Calculations on a surface Hf atom (bonded to 6 O, and to O of the adsorbate; 3.2 Å below the adsorbate-free surface's top heavy atom) beside reacted HCOOH (split into CHO2 (on Hf) and H (on O)) on non-crystalline HfO2 carrying 6.7 OH per nm² of surface (coverage 0.84 per nm²) with PBEsol ΔSCF on r²SCAN+rVV10 geometries (remark: its lab check passed, but had no case like this; one small patch, and a learned potential made the glass; its calibration, in a metal, may not carry over; other products may be lower; less sure for a transition metal in a compound) yield a Hf 4f7/2 BE (vs. E_vac of the adsorbate-free surface, one-point calibration to experiment) of 20.38 eV.
Calculations on a Hf atom (in C8H20HfO4; bonded to 4 O, and to O of the surface) of reacted Hf(OEt)4 (split into C6H15HfO3 (on O) and C2H5O (on Si)) on non-crystalline SiO2 carrying 4.1 OH per nm² of surface (coverage 0.34 per nm²) with PBEsol ΔSCF on r²SCAN+rVV10 geometries (remark: its lab check passed, but had no case like this; one small patch, and a learned potential made the glass; the surface is metastable, as it has a lower form; its calibration, in a metal, may not carry over; other products may be lower; less sure for a transition metal in a compound) yield a Hf 4f7/2 BE (vs. E_vac of the adsorbate-free surface, one-point calibration to experiment) of 20.90 eV.